DFT results

At the DFT (r2SCAN) level, a Sn–B defect pair (Sn_Ga–B_Ga) in GaAs (charge +1, Cs symmetry) shows a mean distance from B to 4 As neighbours (for the defect's B, 64-site cell, one k-point) of 2.172 Å and a net spin moment of 0 μB.